Simulation summary

DFT (r2SCAN) gives the (001) surface of Pd4Au3Sn2 (C2/m) (8.4 Å film) a theoretical band gap of 0.00 eV.
DFT (LDA) predicts that AlMo$_{4}$S$_{8}$(001) (I$\bar{4}$m2) (14.5 Å thick layer) has an electronic density of states near the Fermi level (within about 0.2 eV) of 0.531 states/eV per atom and a maximum site-projected spin moment of 0.000 Bohr magnetons.
hybrid DFT (HSE06) gives VGeSb(100) (P4/nmm) (5.4 Å thick layer) (remark: doubtful: it includes the strain energy of another functional's geometry) a surface energy γ of 1.17 J/m².
DFT (PBEsol) predicts that ordered Sc$_{0.2}$In$_{0.4}$Al$_{0.4}$N (Cm) has a Debye temperature Θ$_{D}$ from the average sound velocity of 508.0 K.
hybrid DFT (HSE06) gives Fe$_{2}$Mg(10$\bar{1}$0) (P6$_{3}$/mmc) (8.3 Å thick layer) an electronic density of states near the Fermi level (within about 0.2 eV) of 0.271 states/eV per atom, an electron spin polarization in an energy window around E$_{F}$ of 16.95 % and a maximum site-projected spin moment of 3.159 Bohr magnetons.
hybrid DFT (HSE06) predicts that the (110) surface of La8Ag2Al (C2/m) (14.8 Å film) (remark: doubtful: it includes the strain energy of another functional's geometry) has a surface energy γ of 0.88 J/m².
DFT (PBEsol) gives neutral U on the Ni site (U$_{Ni}$) (6-fold site) in AuBe5-type Ni$_{5}$U (24-atom host supercell, Ni-rich regime) an E$_{f}$ of 3.35 eV.
DFT (r2SCAN) gives In$_{5}$AgNi$_{2}$Pd$_{2}$(11$\bar{2}$0) (P3m1) (6.6 Å thick layer) a mean nearest-neighbour distance of 2.647 Å, a slab thickness between the outermost nuclei of 4.714 Å and a minimum interatomic distance of 2.510 Å.
hybrid DFT (HSE06) predicts that SnAlCuSc (Pmmm) has an electronic density of states near the Fermi level (within about 0.4 eV) of 0.267 states/eV per atom.
HISS predicts that CoRu$_{3}$WSi$_{5}$(110) (P4mm) (4.1 Å thick layer) has a theoretical band gap of 0.00 eV.
rMS-RPBEl gives RuRbCsCl$_{4}$Br$_{2}$ (I$\bar{4}$m2) a formation energy from the elements of -1.12 eV per atom.
BEEF-vdW gives Pd-site Li (Li$_{Pd}$) (next to 2 Cu, 3 In and 7 Pd) in InCuPd$_{4}$ (C2/m) (1/24 substitution) (remark: doubtful: it includes the strain energy of another functional's geometry) a ΔE$_{sub}$ of -0.59 eV.